First-principles data

When MgK<sub>2</sub>Br<sub>2</sub>Cl<sub>2</sub> (I4/mmm) is calculated with r²SCAN+rVV10, the m<sub>e</sub>* (DOS) is 0.38 m₀, the conduction band effective density of states N<sub>c</sub> at 300 K is 5.8e+18 cm⁻³, the CB1–CB2 separation is 0.83 eV, the hole effective mass m<sub>h</sub>* is 2.3 m₀, the hole density-of-states effective mass is 4.9 m₀ and the hole effective density of states (Nv) at 300 K is 2.7e+20 cm⁻³.